Task: estimate the r2SCAN result for Y6PbGe3Si4 (P1) (-1.5% biaxial strain in the (001) plane).
Answer: unit-cell edge length a 5.721 angstrom, cell length b 7.350 angstrom, lattice parameter c 8.326 angstrom, volumetric mass density 5.840 g cm⁻³, avg. NN distance rNN 2.636 angstrom and shortest Si–X distance (X in the first shell) 2.377 angstrom

Q: What does PBEsol give for PtMoTiSi₃ (Amm2) (+2.4% uniaxial strain along [001])?
A: The unit-cell edge length a is 3.272 angstrom, the cell length b is 3.973 angstrom, the lattice parameter c is 13.31 angstrom, the volumetric mass density is 8.122 g cm⁻³, the avg. NN distance rNN is 2.517 angstrom and the shortest Pt–X distance (X in the first shell) is 2.363 angstrom.

Task: estimate the HSE06+D3 result for monosilane (C2/c) (at 2 GPa) (remark: doubtful: two programs disagree under rev-vdW-DF2).
Answer: unit-cell edge length a 7.735 angstrom, cell length b 4.047 angstrom, lattice parameter c 7.461 angstrom and ΔV/V0 -23.71 %

Q: What does HSE06 give for NaBrF₂ (R3̄m)?
A: The unit-cell edge length a is 3.788 angstrom, the lattice parameter c is 17.86 angstrom, the volumetric mass density is 3.163 g cm⁻³, the avg. NN distance rNN is 2.082 angstrom, the shortest Na–X distance (X in the first shell) is 2.405 angstrom and the maximum distance from Na to its first-shell neighbors is 2.405 angstrom.